Computed values

A neutral oxygen vacancy (site 1 of 2) in orthorhombic perovskite SrHfO3 (space group Pnma) (40-atom cell) was studied in DFT (r2SCAN), where its mean outward relaxation of the nearest neighbours around the defect equals -0.013 angstrom and its greatest distance moved by any host atom equals 0.060 angstrom.